MgRhAs in P-62m, hexagonal / r2SCAN / permittivity at 633 nm (ε1): 2.3 / permittivity at 633 nm (ε2): 14
MnFeCo2 in P4/mmm, tetragonal / r2SCAN / permittivity at 633 nm (ε1): 5.1 / permittivity at 633 nm (ε2): 24
Li17Ag3Sn6 in P31m, trigonal / r2SCAN / permittivity at 633 nm (ε1): 7.1 / permittivity at 633 nm (ε2): 11
Mg2PdSn2 in C2/m / r2SCAN / permittivity at 633 nm (ε1): 1.5 / permittivity at 633 nm (ε2): 23
Co7Pd in Fm-3m / r2SCAN / permittivity at 633 nm (ε1): -7.7 / permittivity at 633 nm (ε2): 18
Hf5NbRh4 in P4/mmm / r2SCAN / permittivity at 633 nm (ε1): -5.3 / permittivity at 633 nm (ε2): 14
Ni6RhPt in P4/mmm, tetragonal / r2SCAN / permittivity at 633 nm (ε1): -14 / permittivity at 633 nm (ε2): 26
Ca4PtCu3 in Pmm2, orthorhombic / r2SCAN / permittivity at 633 nm (ε1): -5.6 / permittivity at 633 nm (ε2): 13